RuAl(110)/FE-Hf₀.₅Zr₀.₅O₂(001) (Pca2_1)/RuAl(110) junction at zero bias (short circuit), 8 cation planes thick, ordered alloy, CsCl-type RuAl strained to fit the film, abrupt single-domain model, polarization counted from cubic fluorite, with 1/2 F added for each outermost cation at its top interface, polarized toward the top interface, at the interface that the polarization points toward by r²SCAN+rVV10 (remark: not checked against measurements) => maximum height of the film's O atoms above its outermost cation plane 1.25 Å
amorphous Ga-Zn-O with Ga:Zn = 5:1, Ga atom (neighbours O at 1.86, 1.87, 1.96 and 2.18 Å; H at 1.55 Å; nearest metal Ga at 2.77 Å; 1.55 Å from the defect) at interstitial H (charge -1; as H on metal; nearest metals Ga at 1.6 Å, Ga at 2.1 Å, Ga at 2.5 Å, Ga at 3.0 Å and Ga at 3.7 Å) by HSE06 ΔSCF on r²SCAN geometries (remark: not checked against measurements; a learned potential made the glass; usually not the lowest form at this charge; includes a lasting rearrangement of the glass; without the cell's charged background, about 0.2 eV higher per unit of positive charge) => ΔEB(Ga 2p) with respect to the pristine-film Ga average -0.48 eV
Si₃H₈(ads) → SiH₃SiH₂SiH₂(ads) + H(ads) on Si-terminated RhSi(011), MnP structure with axes b < a < c, at an F precoverage of 10.1 nm⁻², surface cell area 1.58 nm² by r²SCAN+rVV10//rev-vdW-DF2 (remark: the same calculation in rev-vdW-DF2 missed its lab check on clean surfaces' barriers; the layer has a lower arrangement that the search missed; the surface itself rearranges; counts from the reactant's rearranged layer; may include a further rebuilding of the surface; a lower path, on which other bonds change too, may exist; the barrier may be too low, as DFT didn't follow the whole path; any barrier to entering the layer is left out; DFT didn't follow the whole path) => apparent activation barrier, referenced to the gas-phase reactant -0.98 eV
hydroxylated monoclinic HfO2(001), with 7.6 bridging OH per nm², surface Hf atom (bonded to 6 O, and to O of the adsorbate; 1.1 Å below the adsorbate-free surface's top heavy atom; one of 2 alike) beside intact adsorbed CO2, coverage 0.95 per nm² by r²SCAN on r²SCAN+rVV10 geometries (remark: a bond of the surface opens) => Bader charge on Hf in the ground state 2.66 e, Bader charge on core-ionised Hf, counting the hole's positive charge 2.80 e, spread of the Hf 4f7/2 initial-state shifts across like atoms (highest minus lowest) 0.25 eV
CoAl [Pm-3m], in shear on (110) along [001], other stresses relaxed by DFT-r2SCAN (remark: run without spin, though a magnetic state lies lower at the highest stress) => E_strain at shear strain γ = 1.4% 1.1 meV atom⁻¹, E_strain at shear strain γ = 3.5% 7.0 meV atom⁻¹, E_strain at shear strain γ = 7% 27.7 meV atom⁻¹, E_strain at shear strain γ = 10.5% 60.7 meV atom⁻¹, E_strain at shear strain γ = 14% 104.3 meV atom⁻¹, E_strain at shear strain γ = 17.5% 156.2 meV atom⁻¹
amorphous In-Ga-O with In:Ga = 3:1, O atom (bonded to 4 In at 2.14 to 2.45 Å), undefected host, quenched structure no. 7 by DFT-r2SCAN (remark: such values missed their lab check; a learned potential made the glass) => NQCC C_Q for ¹⁷O -3.94 MHz, asymmetry parameter η of the electric field gradient tensor 0.80
Al2O3 on Al0.25Ga0.75N(0001), O atom (bonded to 3 Al at 1.74 to 1.79 Å; 2.9 Å from the defect's centre; 1.2 Å into the amorphous Al2O3 from the interface at the N face (000-1) of Al0.25Ga0.75N) at an N dangling bond (backed by three Al) with S in place of the N (charge 0; 0.7 Å into the Al0.25Ga0.75N from the interface at the N face (000-1) of Al0.25Ga0.75N) in a stack by HSE06 ΔSCF (remark: atoms' shifts narrowly missed their lab check; one small model of the interface; the glass has partly ordered) => O 1s core-level shift relative to the same atom in the defect-free structure -0.19 eV
ferroelectric LiTaO₃, Ag_Li defect by DFT-HSE06 => nearest-neighbour Ag–O distance, charge state +4 1.97 Å, Δr(Ag) from the lattice site, q = +4 0.29 Å, nearest-neighbour Ag–O distance, charge state +3 2.00 Å, Δr(Ag) from the lattice site, q = +3 0.23 Å, nearest-neighbour Ag–O distance, charge state +2 2.14 Å, Δr(Ag) from the lattice site, q = +2 0.15 Å
gas-phase formation of Ir(CH₃O)₃F₃ and HF from Ir(CH₃O)₂F₄ and CH₃OH by protonolysis by ωB97X-D3(BJ) => length of the reacting Ir–F bond in the first reactant 1.87 Å, MBO(Ir–F) for the reacting bond in the first reactant 0.83, Hirshfeld partial charge on the Ir atom of the first reactant 0.71 e, internuclear distance of the reacting H–O bond in the second reactant 0.96 Å, MBO(H–O) for the reacting bond in the second reactant 0.98
alpha-GaN, S_N–V_N, charge +1, spin 1/2, about C1 symmetry, nucleus: Ga with 4 N at 1.94 to 1.95 Å, 5.46 Å from the atom with the most spin by PBEsol on HSE06 geometries (remark: the isotropic part lacks core polarization) => ⁶⁹Ga isotropic hyperfine coupling 58.6 MHz, axial hyperfine coupling constant b of ⁶⁹Ga (with A∥ = a + 2b) 1.93 MHz
the reaction CH3OH* → CH3O* + H* on Al/Cu-terminated θ-CuAl2(101) by rev-vdW-DF2 (remark: not checked against measurements) => ΔE_rxn (species adsorbed separately) -0.88 eV
GaP (F-43m) with Si on 6.25% of the P sites (1.5×10²¹ cm⁻³), periodic array of neutral dopants, at the undoped r2SCAN lattice, no spin-orbit coupling by TASK on r²SCAN geometries (remark: the same calculation in HSE06 missed its lab check) => calculated hole-induced band gap change in the pristine host (jellium model, equal carrier density) 0.047 eV, m*h,opt of the undoped host at matched carrier density with jellium compensation 0.465 mₑ, unscreened Drude plasma frequency of the pure host with equivalent jellium-compensated hole doping 2.14 eV